We ran DFT-r2SCAN on ZnPdHfSi$_2$ [I$\bar{4}$m2] and found that its D$_{calc}$ is 8.854 g/cm³, its nearest-neighbor distance averaged over all atoms is 2.455 angstrom, its unit-cell parameter a is 3.762 angstrom, its unit cell dimension c is 10.77 angstrom and its average distance from the Zn site to its 8 nearest neighbors is 2.556 angstrom. We ran DFT-r2SCAN on La$_3$SbBiAs [C2/c] and found that its D$_{calc}$ is 6.700 g/cm³, its nearest-neighbor distance averaged over all atoms is 3.179 angstrom, its unit-cell parameter a is 7.955 angstrom, its b-axis lattice constant is 13.74 angstrom, its unit cell dimension c is 7.904 angstrom and its conventional-cell β is 109.3 °. We ran DFT-r2SCAN on SnCa$_2$Sb$_2$ [Immm] and found that its D$_{calc}$ is 4.983 g/cm³, its nearest-neighbor distance averaged over all atoms is 3.155 angstrom, its unit-cell parameter a is 4.400 angstrom, its b-axis lattice constant is 7.409 angstrom, its unit cell dimension c is 9.045 angstrom and its average distance from the Sn site to its 8 nearest neighbors is 3.237 angstrom. We ran DFT-r2SCAN on Li$_3$SbTe$_4$ [I$\bar{4}$2m] and found that its D$_{calc}$ is 4.179 g/cm³, its nearest-neighbor distance averaged over all atoms is 2.746 angstrom, its unit-cell parameter a is 6.514 angstrom, its unit cell dimension c is 12.23 angstrom and its average distance from the Te site to its 4 nearest neighbors is 2.765 angstrom. We ran DFT-r2SCAN on Ag3BiS4 [C2/m] and found that its D$_{calc}$ is 6.615 g/cm³, its nearest-neighbor distance averaged over all atoms is 2.562 angstrom, its unit-cell parameter a is 10.52 angstrom, its b-axis lattice constant is 7.797 angstrom, its unit cell dimension c is 4.046 angstrom and its conventional-cell β is 90.85 °. We ran r²SCAN+rVV10 on Sc2Se2Te [R3m] and found that its D$_{calc}$ is 4.836 g/cm³, its nearest-neighbor distance averaged over all atoms is 2.736 angstrom, its unit-cell parameter a is 3.925 angstrom, its unit cell dimension c is 28.99 angstrom and its average distance from the Sc site to its 6 nearest neighbors is 2.782 angstrom. When ordered TlI$_{0.5}$Cl$_{0.5}$ [Pm] is calculated with r²SCAN+rVV10, the D$_{calc}$ is 6.868 g/cm³, the nearest-neighbor distance averaged over all atoms is 3.109 angstrom, the average distance from I to its 7 nearest neighbors is 3.440 angstrom and the average distance from Cl to its 7 nearest neighbors is 3.477 angstrom. When Cu$_6$Rh$_3$Ag [Pm] is calculated with DFT-PBEsol, the D$_{calc}$ is 10.43 g/cm³, the nearest-neighbor distance averaged over all atoms is 2.535 angstrom, the unit-cell parameter a is 4.593 angstrom, the b-axis lattice constant is 2.634 angstrom, the unit cell dimension c is 10.61 angstrom and the conventional-cell β is 98.53 °. We ran DFT-PBEsol on RuNb [Pmmn] and found that its D$_{calc}$ is 10.34 g/cm³, its nearest-neighbor distance averaged over all atoms is 2.642 angstrom, its unit-cell parameter a is 2.824 angstrom, its b-axis lattice constant is 4.601 angstrom, its unit cell dimension c is 4.794 angstrom and its average distance from the Nb site to its 12 nearest neighbors is 2.819 angstrom. We ran DFT-PBEsol on RbGaGeBrCl5 [P1] and found that its D$_{calc}$ is 2.950 g/cm³, its nearest-neighbor distance averaged over all atoms is 2.502 angstrom, its unit-cell parameter a is 6.492 angstrom, its b-axis lattice constant is 6.703 angstrom, its unit cell dimension c is 7.156 angstrom and its average distance from Br to its 2 nearest neighbors is 2.661 angstrom. When In$_2$YLaS$_6$ [Pmn2$_1$] is calculated with DFT-r2SCAN, the D$_{calc}$ is 4.719 g/cm³, the nearest-neighbor distance averaged over all atoms is 2.628 angstrom, the unit-cell parameter a is 9.648 angstrom, the b-axis lattice constant is 7.206 angstrom, the unit cell dimension c is 6.578 angstrom and the average distance from Y to its 6 nearest neighbors is 2.809 angstrom. When La4Al3PtGe4 [C2] is calculated with DFT-r2SCAN, the D$_{calc}$ is 6.574 g/cm³, the nearest-neighbor distance averaged over all atoms is 2.736 angstrom, the unit-cell parameter a is 6.165 angstrom, the b-axis lattice constant is 14.91 angstrom, the unit cell dimension c is 6.165 angstrom and the conventional-cell β is 90.59 °. We ran DFT-r2SCAN on AgZr2Sn [I4/mmm] and found that its D$_{calc}$ is 8.136 g/cm³, its nearest-neighbor distance averaged over all atoms is 3.060 angstrom, its unit-cell parameter a is 4.468 angstrom, its unit cell dimension c is 8.362 angstrom and its average distance from the Ag site to its 12 nearest neighbors is 3.093 angstrom. We ran DFT-r2SCAN on GaRhZr$_4$ [I422] and found that its D$_{calc}$ is 7.471 g/cm³, its nearest-neighbor distance averaged over all atoms is 2.791 angstrom, its unit-cell parameter a is 6.683 angstrom, its unit cell dimension c is 5.350 angstrom and its average distance from the Rh site to its 10 nearest neighbors is 2.814 angstrom. When Zn$_3$Hg$_2$MgS$_6$ [P3m1] is calculated with DFT-r2SCAN, the D$_{calc}$ is 5.093 g/cm³, the nearest-neighbor distance averaged over all atoms is 2.388 angstrom, the unit-cell parameter a is 3.950 angstrom, the unit cell dimension c is 19.64 angstrom and the average distance from the S site to its 4 nearest neighbors is 2.435 angstrom. When MgPO$_3$ [R$\bar{3}$] is calculated with DFT-r2SCAN, the D$_{calc}$ is 3.649 g/cm³, the nearest-neighbor distance averaged over all atoms is 1.818 angstrom, the unit-cell parameter a is 5.092 angstrom, the unit cell dimension c is 12.56 angstrom and the average distance from the P site to its 6 nearest neighbors is 1.905 angstrom. When ordered Zn$_{0.5}$Hg$_{0.5}$Se [Cm] is calculated with DFT-r2SCAN, the D$_{calc}$ is 6.803 g/cm³, the nearest-neighbor distance averaged over all atoms is 2.508 angstrom, the unit-cell parameter a is 13.84 angstrom, the b-axis lattice constant is 4.158 angstrom, the unit cell dimension c is 7.290 angstrom and the conventional-cell β is 99.51 °. When Ta2HfB6 [P6/mmm] is calculated with DFT-r2SCAN, the D$_{calc}$ is 11.96 g/cm³, the nearest-neighbor distance averaged over all atoms is 2.002 angstrom, the unit-cell parameter a is 5.379 angstrom, the unit cell dimension c is 3.352 angstrom and the average distance from the Hf site to its 12 nearest neighbors is 2.461 angstrom. We ran DFT-r2SCAN on Li$_2$TiF$_6$ (lithium hexafluorotitanate) [P$\bar{3}$1m] and found that its D$_{calc}$ is 3.227 g/cm³, its nearest-neighbor distance averaged over all atoms is 1.908 angstrom, its unit-cell parameter a is 4.856 angstrom, its unit cell dimension c is 4.429 angstrom and its average distance from the Ti site to its 6 nearest neighbors is 1.879 angstrom. Measurements on Li2TiF6 (P-31m) find a = 4.88, c = 4.55 Å (Li2ZrF6 type, high-pressure phase). When Zn$_4$Au [I4/mmm] is calculated with DFT-r2SCAN, the D$_{calc}$ is 10.12 g/cm³, the nearest-neighbor distance averaged over all atoms is 2.627 angstrom, the unit-cell parameter a is 3.355 angstrom, the unit cell dimension c is 13.36 angstrom and the mean radius of the first coordination shell around the zinc site is 2.876 angstrom. We ran DFT-r2SCAN on GaAgPdHf [F$\bar{4}$3m] and found that its D$_{calc}$ is 11.42 g/cm³, its nearest-neighbor distance averaged over all atoms is 2.795 angstrom, its unit-cell parameter a is 6.455 angstrom and its average distance from the Ga site to its 8 nearest neighbors is 2.795 angstrom. We ran DFT-HSE06 on Pb3ZnSTeSe2 [Amm2] and found that its D$_{calc}$ is 6.896 g/cm³, its nearest-neighbor distance averaged over all atoms is 2.686 angstrom, its unit-cell parameter a is 4.342 angstrom, its b-axis lattice constant is 11.63 angstrom, its unit cell dimension c is 9.580 angstrom and its average distance between each Te atom and its closest neighbour is 2.673 angstrom. We ran DFT-PBEsol on ordered BaS$_{0.25}$Se$_{0.75}$ [R$\bar{3}$m] and found that its D$_{calc}$ is 4.963 g/cm³, its nearest-neighbor distance averaged over all atoms is 3.238 angstrom, its unit-cell parameter a is 4.591 angstrom, its unit cell dimension c is 45.01 angstrom and its average distance from the Ba site to its 6 nearest neighbors is 3.247 angstrom. When LaZn$_4$Ba [F$\bar{4}$3m] is calculated with DFT-r2SCAN, the D$_{calc}$ is 6.560 g/cm³, the nearest-neighbor distance averaged over all atoms is 3.012 angstrom, the unit-cell parameter a is 8.166 angstrom and the average distance from the Zn site to its 6 nearest neighbors is 2.887 angstrom. We ran DFT-HSE06 on Lu$_2$MgSiO$_6$ [I4/m] and found that its D$_{calc}$ is 8.314 g/cm³, its nearest-neighbor distance averaged over all atoms is 1.891 angstrom, its unit-cell parameter a is 5.189 angstrom, its unit cell dimension c is 7.393 angstrom and its average distance from the Lu site to its 12 nearest neighbors is 2.618 angstrom. When Ga4Te3SSe2 [Cm] is calculated with DFT-HSE06, the D$_{calc}$ is 4.381 g/cm³, the nearest-neighbor distance averaged over all atoms is 2.438 angstrom, the unit-cell parameter a is 13.41 angstrom, the b-axis lattice constant is 7.420 angstrom, the unit cell dimension c is 7.381 angstrom and the conventional-cell β is 118.5 °. When CsSrScI6 [P312] is calculated with DFT-r2SCAN, the D$_{calc}$ is 3.596 g/cm³, the nearest-neighbor distance averaged over all atoms is 3.059 angstrom, the unit-cell parameter a is 8.047 angstrom, the unit cell dimension c is 8.455 angstrom and the average distance from the Sc site to its 6 nearest neighbors is 2.912 angstrom. We ran DFT-r2SCAN on TiNbSi [I4/mmm] and found that its D$_{calc}$ is 5.936 g/cm³, its nearest-neighbor distance averaged over all atoms is 2.619 angstrom, its unit-cell parameter a is 3.624 angstrom, its unit cell dimension c is 14.38 angstrom and its average distance from the Nb site to its 5 nearest neighbors is 2.652 angstrom. We ran DFT-r2SCAN on Ga$_4$Ni$_2$Y [I4/mmm] and found that its D$_{calc}$ is 7.588 g/cm³, its nearest-neighbor distance averaged over all atoms is 2.590 angstrom, its unit-cell parameter a is 6.487 angstrom, its unit cell dimension c is 5.046 angstrom and its average distance from the Ga site to its 11 nearest neighbors is 2.743 angstrom. We ran DFT-HSE06 on AuK$_3$O$_2$ [Ibam] and found that its D$_{calc}$ is 4.575 g/cm³, its nearest-neighbor distance averaged over all atoms is 2.359 angstrom, its unit-cell parameter a is 6.011 angstrom, its b-axis lattice constant is 11.81 angstrom, its unit cell dimension c is 7.078 angstrom and its average distance from the Au site to its 2 nearest neighbors is 2.047 angstrom. We ran DFT-HSE06 on HfTeCl$_2$ [R3m] and found that its D$_{calc}$ is 7.009 g/cm³, its nearest-neighbor distance averaged over all atoms is 2.793 angstrom, its unit-cell parameter a is 4.569 angstrom, its unit cell dimension c is 14.82 angstrom and its average distance from the Cl site to its 6 nearest neighbors is 2.804 angstrom. When TaZr3CN3 [P4mm] is calculated with DFT-r2SCAN, the D$_{calc}$ is 8.873 g/cm³, the nearest-neighbor distance averaged over all atoms is 2.237 angstrom, the unit-cell parameter a is 3.234 angstrom, the unit cell dimension c is 9.101 angstrom and the average distance from the Zr site to its 6 nearest neighbors is 2.288 angstrom.